When the gas-phase dissociative electron attachment e⁻ + GeH3(NCO) → GeH3⁻ + NCO is calculated with CCSD(T)//ωB97X-D3(BJ) (remark: not checked against measurements), the thermochemical threshold energy at 0 K is 2.60 eV. We ran CCSD(T)//ωB97X-D3(BJ) on the gas-phase dissociative ionization e⁻ + TaCl2I → TaCl2 + I⁺ + 2 e⁻ (remark: not checked against measurements; includes a large, rough spin-orbit shift; a ground state's spin is unsure) and found that its thermochemical threshold energy at 0 K is 13.48 eV.